formula, symmetry, method, mass per unit volume [g/cm^3], decomposition energy ΔE_d (compound minus competing phases) [meV per atom], DOS at the Fermi level [per eV per atom]
L12 Ni3Sn, -, PBEsol, 9.85, -27, 0.52
CaRh2Si2, "I4/mmm, tetragonal", PBEsol, 6.15, -101, 0.30